With r2SCAN meta-GGA, we obtain for Na3Pd6Tl2 (space group Pmm2, no. 25) a net magnetization of 0.00 μB per atom.
Calculations on CsS3Ta (space group P6_3/mmc, no. 194) with HSE06 hybrid DFT yield a formation energy of -1.24 eV/atom.
Calculations on LaRhZn2 (space group Cmcm, no. 63) with DFT (PBE) yield a volumetric mass density of 7.76 g cm⁻³, an energy above the convex hull of competing phases of -13 meV per atom, a cohesive energy of the solid of 3.60 eV/atom and a density of states at the Fermi level of 0.55 per eV per atom.
With r2SCAN meta-GGA, we obtain for CaHgO2 (space group R-3m) a volume per atom of 17.2 Å³/atom.
Calculations on Co8Ge3InMn4 (space group Pm-3m, no. 221) with r2SCAN meta-GGA yield a volume per atom of 11.9 Å³/atom.
With r2SCAN+U, we obtain for F6LiNiSr (space group Pmmm, no. 47) a maximum on-site magnetic moment of 0.91 Bohr magnetons, a μ_0M_s of 0.00 T and a lowest energy among non-FM spin configurations, referenced to FM of -74 meV per magnetic atom.
Calculations on La8(CN2)11I2 (space group Imm2) with r2SCAN+rVV10 yield a bulk modulus of 83 GPa.
Calculations on CsCuF6 (space group R-3m, no. 166) with r2SCAN meta-GGA yield a volumetric mass density of 3.76 g cm⁻³, an energy above the convex hull of competing phases of 23 meV per atom and a cohesive energy of the solid of 2.88 eV/atom.
Calculations on Sr3Fe2O5Cl2 (space group I4/mmm) with r2SCAN meta-GGA yield a bulk modulus of 73 GPa.
With r2SCAN+rVV10, we obtain for CoSn(BO3)2 (space group R-3) a shear modulus G of 84 GPa and a tensile modulus of 217 GPa.
With HSE06 hybrid DFT, we obtain for AgLi2O2 (space group C2/m, no. 12) a volume per atom of 10.4 Å³/atom.
With r2SCAN meta-GGA, we obtain for CdClF (space group Imma, no. 74) a volumetric mass density of 4.32 g cm⁻³ and a cohesive energy of the solid of 2.97 eV/atom.
Calculations on calcite-type scandium borate with HSE06 hybrid DFT yield a theoretical smallest direct gap of 6.30 eV.
Calculations on FFeO3Sr2 (space group P4/nmm, no. 129) (transition: Néel) with r2SCAN+U fit to orders yield a T_N^MF (total-energy mapping) of 806 K, a Curie–Weiss temperature ΘCW from exchange parameters fitted to magnetic orderings of -895 K, a magnon bandwidth W from a fit to the energies of magnetic configurations of 84 meV and a spin-wave velocity vsw from exchange constants fitted to different magnetic orders of 34.5 km s⁻¹.
With DFT (PBE), we obtain for Cl2Eu9N2O6 (space group R-3m, no. 166) a volumetric mass density of 7.36 g cm⁻³, an energy above the convex hull of competing phases of 20 meV per atom, a cohesive energy of the solid of 4.95 eV/atom and a density of states at the Fermi level of 1.07 per eV per atom.
With derived from G0W0 with the Bethe-Salpeter equation (from r2SCAN), we obtain for barium amide (space group I4mm, no. 107) a theoretical optical bandgap mismatch relative to a target of 3.9 eV of 0.10 eV.
Calculations on Al4Co2Fe3W (space group P4/nmm, no. 129) with r2SCAN meta-GGA yield a net magnetization of 0.00 μB per atom.
Calculations on Cl8Mn2Na3 (space group C2/c, no. 15) with r2SCAN+U (remark: the magnetic order is undecided) yield a net magnetization of 0.69 μB per atom.
Calculations on KTiF4 (space group P4/mmm) with DFT (PBEsol) yield a formation energy of -3.15 eV/atom.
Calculations on PNH3Cl3 (space group P21/m) with r2SCAN+rVV10 yield a volume per atom of 15.6 Å³/atom.
With r2SCAN meta-GGA, we obtain for MnReSi (space group Pnma, no. 62) a volumetric mass density of 11.56 g cm⁻³, a cohesive energy of the solid of 5.35 eV/atom and a density of states at the Fermi level of 0.504 per eV per atom.
With HSE06 hybrid DFT, we obtain for BaTe2 (space group I4/mcm) a theoretical band gap Eg of 1.13 eV.
Calculations on CuO4PbTe (space group Cc, no. 9) with r2SCAN+rVV10 yield a volumetric mass density of 7.36 g cm⁻³, an energy above the convex hull of competing phases of 56 meV per atom and a cohesive energy of the solid of 4.09 eV/atom.
With DFT (PBE), we obtain for OTi9 (space group C2/m, no. 12) a formation energy of -0.54 eV/atom.
Calculations on Cs2F6NaRu (space group Fm-3m, no. 225) with r2SCAN meta-GGA (remark: the magnetic order is undecided) yield a maximum on-site magnetic moment of 0.64 Bohr magnetons, a μ_0M_s of 0.00 T and a lowest energy among non-FM spin configurations, referenced to FM of 0.0 meV per magnetic atom.
With r2SCAN meta-GGA, we obtain for HfPd4Pt4 (space group I4/mmm) a volumetric mass density of 16.47 g cm⁻³, an energy above the convex hull of competing phases of 7 meV per atom, a cohesive energy of the solid of 5.57 eV/atom and a density of states at the Fermi level of 1.11 per eV per atom.
Calculations on InNaSe2 (space group R-3m, no. 166) with DFT (PBE) yield a theoretical smallest direct gap of 1.13 eV.
Calculations on Ti3Ru2Os3Be2 (space group R-3m) with r2SCAN meta-GGA yield a volumetric mass density of 11.72 g cm⁻³, a cohesive energy of the solid of 6.30 eV/atom and a density of states at the Fermi level of 0.65 per eV per atom.
Calculations on Cs2NiO3 (space group P-1, no. 2) with r2SCAN+U yield a volumetric mass density of 4.76 g cm⁻³ and an energy above the convex hull of competing phases of 72 meV per atom.
Calculations on Ag3Fe2O5 (space group C2/m, no. 12) with r2SCAN+U yield a formation energy of -0.95 eV/atom.
Calculations on F6FeK3 (space group R-3, no. 148) with r2SCAN+U (remark: the magnetic order is undecided) yield a net magnetization of 0.50 μB per atom.
Calculations on Bi4O5Se (space group C2/m) with r2SCAN+rVV10 yield a formation energy of -1.18 eV/atom.